DFT results

* tetragonal Sc5AuAl4 (P4/mmm): PET-OMAD-S (machine-learned potential) bulk modulus K 80 GPa